Computed values

DD-PBE0 on HSE06 geometries run on alpha-GaN, Na-for-Ga substitution, charge +1, spin 3/2, about C3v symmetry, nucleus: Ga with 4 N at 1.94 to 2.01 Å, 4.95 Å from the atom with the most spin (remark: the isotropic part lacks core polarization) finished: A_iso(⁶⁹Ga) = -3.06 MHz, b(⁶⁹Ga) (axial hf term, A∥ = a + 2b) = 0.11 MHz